Computed values

Compound	Symmetry	Functional	Calculated widest band gap in the vicinity of the Fermi level [eV]	Calculated energy separation between the highest filled and lowest empty states [eV]
Ga5InP6	P3m1, No. 156	LDA	0.794	0.794